Calculated properties

We ran r²SCAN+rVV10 on Rb2PaCl4F2 [C2/m] and found that its electron density-of-states effective mass is 10 m_0, its N_c at 300 K is 8.1e+20 cm^-3, its gap to the next-higher conduction band in the same spin channel is 0.01 eV, its exchange splitting between the conduction band minima of the two spin channels is 0.40 eV, its m_h* (DOS) is 22 m_0 and its valence band effective density of states N_v at 300 K is 2.6e+21 cm^-3.
When C4H10Cl4MoO2 [Cc] is calculated with r²SCAN+rVV10, the electron density-of-states effective mass is 14 m_0, the N_c at 300 K is 1.3e+21 cm^-3, the gap to the next-higher conduction band in the same spin channel is 0.00 eV, the exchange splitting between the conduction band minima of the two spin channels is 0.87 eV, the hole effective mass m_h* is 42 m_0 and the m_h* (DOS) is 12 m_0.
When CaY2SnO6 [R3] is calculated with r2SCAN, the electron density-of-states effective mass is 0.50 m_0, the N_c at 300 K is 8.8e+18 cm^-3, the ΔE to next CB is 1.98 eV, the hole effective mass m_h* is 5.2 m_0, the m_h* (DOS) is 11 m_0 and the valence band effective density of states N_v at 300 K is 8.6e+20 cm^-3.
When NaMo(SO₄)₂ [P3̄] is calculated with r²SCAN+U, the electron density-of-states effective mass is 11 m_0, the N_c at 300 K is 8.9e+20 cm^-3, the gap to the next-higher conduction band in the same spin channel is 0.00 eV, the exchange splitting between the conduction band minima of the two spin channels is 0.19 eV, the hole effective mass m_h* is 28 m_0 and the m_h* (DOS) is 20 m_0.